First-principles data

PBE run on antiperovskite Lu3InN finished: ΔH_f = -0.96 eV per atom
r2SCAN run on ordered Na0.5Li0.5F [I41/amd] finished: ΔH_f = -3.03 eV per atom
r2SCAN run on Fe3Al10 [P63/mmc], spin polarization neglected finished: ΔH_f = -0.18 eV per atom
r2SCAN run on perovskite CaSnO3 finished: ΔH_f = -2.50 eV per atom